Simulation summary

Within DD-PBE0 on HSE06 geometries, the Ir_Al defect in sapphire (aluminum(III) oxide) (charge +2, spin 1, about C1 symmetry, nucleus: O with 3 Al at 1.93 to 2.11 Å and 1 Ir at 1.94 Å, 1.94 Å from the atom with the most spin) is found to have an isotropic ¹⁷O hyperfine coupling a of -3.98 MHz, an axial ¹⁷O hyperfine coupling b (A∥ = a + 2b) of 5.00 MHz, a quadrupole coupling eQVzz/h of ¹⁷O of -4.28 MHz and a net spin on the atom (in its Voronoi cell) of 0.099 electrons.

Within r2SCAN on HSE06 geometries, the N_O–Na_Mg center in magnesium monoxide (MgO) (charge -1, spin 1/2, about C4v symmetry, nucleus: O with 5 Mg at 2.00 to 2.09 Å and 1 Na at 2.22 Å, 3.11 Å from the atom with the most spin, mean of 4 alike) (remark: in a test radical the isotropic part was over 25% off the all-electron value) is found to have an isotropic ¹⁷O hyperfine coupling a of -3.25 MHz and an axial ¹⁷O hyperfine coupling b (A∥ = a + 2b) of -2.42 MHz.

The P_Si–P_Si center in hafnon (hafnium(IV) silicate) (charge -1, spin 1/2, about C1 symmetry, nucleus: O with 1 P at 1.58 Å and 2 Hf at 2.17 to 2.35 Å, 3.15 Å from the atom with the most spin) was studied in HSE (remark: this charge is never the stable one), where its isotropic ¹⁷O hyperfine coupling a equals -17.6 MHz, its axial ¹⁷O hyperfine coupling b (A∥ = a + 2b) equals -3.05 MHz, its quadrupole coupling eQVzz/h of ¹⁷O equals -5.58 MHz, its field-gradient asymmetry η equals 0.64, its net spin on the atom (in its Voronoi cell) equals 0.020 electrons and its net s spin on the atom (in its PAW sphere) equals 0.002 electrons.

Ti on Hf's site next to interstitial Li in monoclinic HfO2 [P21/c] (charge -1, spin 1, about C1 symmetry, nucleus: O with 3 Hf at 2.09 to 2.21 Å and 1 Ti at 2.16 Å, 2.16 Å from the atom with the most spin) was studied in r2SCAN on HSE06 geometries (remark: in a test radical the isotropic part was over 25% off the all-electron value), where its isotropic ¹⁷O hyperfine coupling a equals -1.13 MHz and its axial ¹⁷O hyperfine coupling b (A∥ = a + 2b) equals -1.67 MHz.

Within PBEsol on HSE06 geometries, the As_Si–Hf_Si center in α-quartz silicon(IV) oxide [P3₂21] (charge 0, spin 1/2, about C1 symmetry, nucleus: O with 1 Si at 1.63 Å, 1 As at 1.86 Å and 1 Hf at 2.84 Å, 1.86 Å from the atom with the most spin) (remark: this charge is never the stable one) is found to have an isotropic ¹⁷O hyperfine coupling a of -108 MHz, an axial ¹⁷O hyperfine coupling b (A∥ = a + 2b) of -36.7 MHz, a quadrupole coupling eQVzz/h of ¹⁷O of -5.33 MHz and a net spin on the atom (in its Voronoi cell) of 0.223 electrons.

Within DD-PBE0 on HSE06 geometries, the Al_Zr–Ta_Zr center in monoclinic zirconium(IV) oxide [P2₁/c] (charge +1, spin 1/2, about C1 symmetry, nucleus: O with 1 Al at 1.85 Å and 2 Zr at 2.05 to 2.17 Å, 2.67 Å from the atom with the most spin) (remark: a lower, rearranged state exists) is found to have an isotropic ¹⁷O hyperfine coupling a of -7.07 MHz, an axial ¹⁷O hyperfine coupling b (A∥ = a + 2b) of -7.23 MHz, a quadrupole coupling eQVzz/h of ¹⁷O of -1.07 MHz and a net spin on the atom (in its Voronoi cell) of 0.041 electrons.

Within HSE, the Ta_Hf defect in ordered Hf₀.₅Zr₀.₅O₂ [Pc] (polar orthorhombic phase, Hf and Zr in alternate (001) planes, charge -2, spin 1/2, about C1 symmetry, nucleus: O with 1 Ta at 2.06 Å, 1 Hf at 2.13 Å and 1 Zr at 2.15 Å, 2.06 Å from the atom with the most spin) (remark: this charge is never the stable one) is found to have an isotropic ¹⁷O hyperfine coupling a of 0.19 MHz, an axial ¹⁷O hyperfine coupling b (A∥ = a + 2b) of -3.77 MHz, a quadrupole coupling eQVzz/h of ¹⁷O of 2.30 MHz, a field-gradient asymmetry η of 0.42, a net spin on the atom (in its Voronoi cell) of 0.040 electrons and a net p spin on the atom (in its PAW sphere) of 0.009 electrons.

Within r2SCAN on HSE06 geometries, the Al_Si–P_Si center in sinoite (disilicon dinitride oxide) (charge -1, spin 1/2, about C1 symmetry, nucleus: O with 2 Si at 1.61 to 1.62 Å, 3.88 Å from the atom with the most spin) (remark: this charge is never the stable one; in a test radical the isotropic part was over 25% off the all-electron value) is found to have an isotropic ¹⁷O hyperfine coupling a of -9.71 MHz and an axial ¹⁷O hyperfine coupling b (A∥ = a + 2b) of -0.83 MHz.

The Li_Ga–Zr_Ga center in beta-gallium sesquioxide [C2/m] (charge 0, spin 1/2, on the Ga site with 4 O at a mean 1.84 Å and the Ga site with 6 O at a mean 2.00 Å, about C1 symmetry, nucleus: O with 2 Ga at 1.89 to 2.00 Å and 1 Li at 1.94 Å, with the most spin) was studied in HSE, where its isotropic ¹⁷O hyperfine coupling a equals -60.5 MHz, its axial ¹⁷O hyperfine coupling b (A∥ = a + 2b) equals -126 MHz, its quadrupole coupling eQVzz/h of ¹⁷O equals -12.4 MHz, its field-gradient asymmetry η equals 0.54, its net spin on the atom (in its Voronoi cell) equals 0.825 electrons and its net s spin on the atom (in its PAW sphere) equals 0.013 electrons.

A substitutional vanadium impurity at the tin site in rutile tin(IV) oxide [P4₂/mnm] (charge 0, spin 1/2, about D2h symmetry, nucleus: O with 3 Sn at 2.05 to 2.07 Å, 3.8 Å from the atom with the most spin, mean of 4 alike) was studied in HSE, where its isotropic ¹⁷O hyperfine coupling a equals -2.81 MHz, its axial ¹⁷O hyperfine coupling b (A∥ = a + 2b) equals -0.51 MHz, its quadrupole coupling eQVzz/h of ¹⁷O equals 6.59 MHz, its field-gradient asymmetry η equals 0.10, its net spin on the atom (in its Voronoi cell) equals 0.003 electrons and its net p spin on the atom (in its PAW sphere) equals 0.002 electrons.

Cr on Ti's site in anatase TiO2 [I41/amd] (charge 0, spin 1, about C2v symmetry, nucleus: O with 1 Cr at 1.77 Å and 2 Ti at 2.04 Å, 1.77 Å from the atom with the most spin) was studied in r2SCAN on HSE06 geometries (remark: in a test radical the isotropic part was over 25% off the all-electron value), where its isotropic ¹⁷O hyperfine coupling a equals 6.36 MHz and its axial ¹⁷O hyperfine coupling b (A∥ = a + 2b) equals 7.03 MHz.

Within DD-PBE0 on HSE06 geometries, the Ni_Y defect in cubic yttrium sesquioxide (charge 0, spin 1/2, on the Y site with 6 O at a mean 2.28 Å, about Ci symmetry, nucleus: O with 1 Ni at 2.00 Å and 3 Y at 2.34 to 2.35 Å, 2.0 Å from the atom with the most spin, mean of 2 alike) is found to have an isotropic ¹⁷O hyperfine coupling a of -2.97 MHz, an axial ¹⁷O hyperfine coupling b (A∥ = a + 2b) of 9.25 MHz, a quadrupole coupling eQVzz/h of ¹⁷O of -6.12 MHz and a net spin on the atom (in its Voronoi cell) of -0.068 electrons.

Within PBEsol on HSE06 geometries, the Al_Ge–Si_Ge center in alpha-quartz germanium(IV) oxide [P3₁21] (charge 0, spin 1/2, about C1 symmetry, nucleus: O with 1 Al at 1.72 Å and 1 Ge at 1.72 Å, 2.68 Å from the atom with the most spin) (remark: HSE06, which gave the structure, may spread the hole too far) is found to have an isotropic ¹⁷O hyperfine coupling a of -8.35 MHz, an axial ¹⁷O hyperfine coupling b (A∥ = a + 2b) of -29.9 MHz, a quadrupole coupling eQVzz/h of ¹⁷O of -4.56 MHz and a net spin on the atom (in its Voronoi cell) of 0.197 electrons.

The Ge_La–Ge_La center in hexagonal lanthanum sesquioxide (charge +1, spin 1/2, about C1 symmetry, nucleus: O with 1 Ge at 1.79 Å and 2 La at 2.44 to 2.45 Å, 2.74 Å from the atom with the most spin) was studied in r2SCAN on HSE06 geometries (remark: this charge is never the stable one; in a test radical the isotropic part was over 25% off the all-electron value), where its isotropic ¹⁷O hyperfine coupling a equals -46.0 MHz and its axial ¹⁷O hyperfine coupling b (A∥ = a + 2b) equals -7.13 MHz.

Within r2SCAN on HSE06 geometries, a substitutional vanadium impurity at the zinc site in zinc monoxide (ZnO) (charge +1, spin 1, about C3v symmetry, nucleus: O with 1 V at 1.91 Å and 3 Zn at 2.02 to 2.04 Å, 1.91 Å from the atom with the most spin, mean of 3 alike) (remark: in a test radical the isotropic part was over 25% off the all-electron value) is found to have an isotropic ¹⁷O hyperfine coupling a of 0.16 MHz and an axial ¹⁷O hyperfine coupling b (A∥ = a + 2b) of 1.96 MHz.